compound; space group; theory; incompressibility [GPa]
Li2EuGeS4; I-42m; r²SCAN; 45